| Crystal | Space group | System | Theory | Remark | Result | observed |
|---|---|---|---|---|---|---|
| YSc2InN4 | #119 | ε_biax = +0.75% in the (001) plane | GGA-PBEsol | doubtful | orientationally averaged electronic relative permittivity εr,∞ 10.51; isotropically averaged refractive index n(λ → ∞) 3.243 | - |
| boron nitride (BN) | #194 | - | rVV10 | - | ΔEf -1.32 eV/atom | formation enthalpy -60.2 kcal/mol (hexagonal, 298 K, fluorine combustion calorimetry) |